Calculated properties

When the (B_{Al}–Sc_{Al}) defect complex in wurtzite aluminum nitride (q = 0) is calculated with r2SCAN (remark: such values missed their lab check, which had only other elements), the initial-state chemical shift of the Al 2p binding energy with respect to the defect-free host, averaged over 2 atoms located 2.6 Å from the center of the defect is 0.04 eV, the initial-state Al 2p core-level binding energy shift relative to the pristine crystal for an atom 3.4 Å from the defect center is 0.06 eV, the mean Al 2p BE shift vs. defect-free bulk in the initial-state approximation (2 atoms 4.0 Å from the defect centre, lower-valued of 2 groups at this distance) is 0.04 eV, the Al 2p BE shift vs. defect-free bulk in the initial-state approximation (single atom 4.0 Å from the defect centre, higher-valued of 2 environments at this distance) is 0.09 eV and the initial-state Al 2p core-level binding energy shift relative to the pristine crystal for an atom 5.2 Å from the defect center is 0.21 eV.
We ran r2SCAN on the (Ca_{Al}–Hf_{Al}) defect complex in α-aluminium oxide (q = -2) (remark: such values missed their lab check, which had only other elements) and found that its initial-state Al 2p core-level binding energy shift relative to the pristine crystal for an atom 2.8 Å from the defect center is -1.24 eV, its initial-state Al 2p core-level binding energy shift relative to the pristine crystal for an atom 3.0 Å from the defect center is -0.87 eV and its initial-state Al 2p core-level binding energy shift relative to the pristine crystal for an atom 3.7 Å from the defect center is -2.42 eV.